Calculated properties

S (P3₂21), hole carriers by HSE06 + SOC => Seebeck coefficient at 600 K (doping 1e+18 per cm³) 714 μV/K, Seebeck coefficient at 600 K (doping 1e+19 per cm³) 516 μV/K, Seebeck coefficient at 600 K (doping 1e+20 per cm³) 321 μV/K, Seebeck coefficient at 600 K (doping 1e+21 per cm³) 142 μV/K
NaLa2(CO3)3F (P-6m2), holes by r²SCAN + SOC => Seebeck coefficient at 600 K (doping 1e+18 per cm³) 671 μV/K, Seebeck coefficient at 600 K (doping 1e+19 per cm³) 473 μV/K, Seebeck coefficient at 600 K (doping 1e+20 per cm³) 275 μV/K, Seebeck coefficient at 600 K (doping 1e+21 per cm³) 86 μV/K
SnSO₄ (Pnma), mobile electrons by HSE06 + SOC => Seebeck coefficient at 600 K (doping 1e+18 per cm³) -650 μV/K, Seebeck coefficient at 600 K (doping 1e+19 per cm³) -452 μV/K, Seebeck coefficient at 600 K (doping 1e+20 per cm³) -260 μV/K, Seebeck coefficient at 600 K (doping 1e+21 per cm³) -107 μV/K
AlTa₃(PO₄)₆ (R3), hole carriers by r²SCAN + SOC (remark: The holes are so heavy that they may hop rather than move in bands, which the calculation assumes) => Seebeck coefficient at 600 K (doping 1e+18 per cm³) 790 μV/K, Seebeck coefficient at 600 K (doping 1e+19 per cm³) 591 μV/K, Seebeck coefficient at 600 K (doping 1e+20 per cm³) 393 μV/K, Seebeck coefficient at 600 K (doping 1e+21 per cm³) 197 μV/K